D022-TiGa₃(1 0 0) slab (I4/mmm, tetragonal), 3.8 Å film
functional: LDA
WF: 4.3 eV